| Crystal | Symmetry | Functional | g(EF) [per eV per atom] |
|---|---|---|---|
| rhombohedral ordered SnSe0.5S0.5 | R-3m | r²SCAN+rVV10 | 0.016 |
| orthorhombic BaLaAg2 | Pmn2_1 | r2SCAN | 0.90 |
| orthorhombic Mn5As | Cmmm | r2SCAN | 0.55 |
| monoclinic Ca2FeSn2 | C2/m | r2SCAN | 0.23 |
| orthorhombic TcAl6 | Cmcm | r2SCAN | 0.22 |
| tetragonal ZrCo2Ni4 | I4/mmm | r2SCAN | 0.87 |
| tetragonal YMnCoP2 | I-4m2 | r2SCAN | 0.36 |
| ScRh3In2 | P-3m1 | r2SCAN | 0.34 |
| Sr2GaGeAs | P21/m | r²SCAN+rVV10 | 0.014 |
| Sr2NiReO6 | I4/m | r²SCAN+U | 0.39 |
| tetragonal Mg3TaPd12 | P4/mmm | r2SCAN | 0.82 |
| monoclinic Zr6C5O | C2/m | r2SCAN | 0.21 |
| orthorhombic V6WFe5 | Immm | r2SCAN | 0.75 |
| orthorhombic BiSc5Te4 | Immm | r²SCAN+rVV10 | 0.66 |
| tetragonal Ir2HfGa | I4/mmm | r2SCAN | 0.20 |
| Eu6IO12 | R-3 | r2SCAN | 0.56 |
| orthorhombic CuAu5Al | Cmcm | r2SCAN | 0.25 |
| orthorhombic CuMnSnS4 | Imma | r2SCAN | 0.29 |
| orthorhombic Mn5Rh6Sb | Immm | r2SCAN | 0.49 |
| orthorhombic GdFe5P3 | Pnma | r2SCAN | 0.48 |
| hexagonal LaCo3Sn2 | P6_3/mmc | r2SCAN | 0.76 |
| hexagonal Y6ZnIn2 | P-62m | r2SCAN | 0.58 |
| monoclinic Sc4W2Sn3C3 | C2/c | r2SCAN | 0.24 |
| orthorhombic Rb2Tl2Br5 | Ima2 | r²SCAN+rVV10 | 0.12 |